Computed values

Formula  Space group  Theory  Remark  Formation energy referenced to the I-42d phases of BSi2P and BGe2P [meV per atom]
B2Si3GeP2  C2  r2SCAN+SOC  doubtful: it includes the strain energy of another functional's geometry  1.481